NaIF$_2$ (space group R$\bar{3}$m)
functional: SevenNet-0 (machine-learned potential)
lowest zone-center optical phonon frequency (negative if imaginary): -66.65 cm-1